Computed values

## (0001) Co3Ga4 surface [R-3m, No. 166], 12.8 Å film
LDA results
density of states within about 0.2 eV of the Fermi level: 0.657 states/eV per atom